DFT results

formula  method  remark  activation enthalpy at 298 K relative to the separated reactants on the singlet surface [kJ mol⁻¹]
the gas-phase protolysis Ga(CH3O)2(CH3) + CH3OH → Ga(CH3O)3 + CH4  PBE0-D3(BJ)//ωB97X-D3(BJ)  the same calculation in ωB97M-V missed its lab check on activation energies  58.9
gas-phase oxidative addition Mo(EtCp)2 + CH3OH → MoH(CH3O)(EtCp)2  ωB97M-V//ωB97X-D3(BJ)  this method missed its lab check on activation energies  54.8